Simulation summary

crystal, symmetry, system, method, mean electron mass [m_e]
CdI2-type hafnium disulfide, -, "ultrathin sheet, 4 layers", PBE+D3(BJ), 0.44
MgCd4SSe4, Imm2, -, GGA-PBEsol, 0.09
ZrHfN₂I₂, R3m, -, PBE+D3(BJ), 0.93
2H-WSSe, -, "ultrathin sheet, 2 layers", PBE+D3(BJ), 0.61
Mg2ZnCl6, C2/m, -, PBE+D3(BJ), 0.52
Bi₂Sb₂Se₃Te₃, Cm, -, WC, 0.13
NbLi₃TeS₃, R3m, -, GGA-PBEsol, 1.70
HfSSe, P3m1, "ultrathin sheet, 2 layers", PBE+D3(BJ), 0.38